When neutral Vac_As (site 2 of 2) in aktashite (Cu6Hg3As4S12) (simulation box of 25 atoms) is calculated with DFT-LDA (remark: doubtful), the total spin moment per cell is 0.000 Bohr magnetons and the maximum site-projected spin moment is 0.000 Bohr magnetons. We ran DFT (PBE) on VNiSi (F-43m) (remark: doubtful) and found that its electronic density of states near the Fermi level (within about 0.4 eV) is 0.986 states/eV per atom and its electron spin polarization in an energy window around EF is 69.88 %.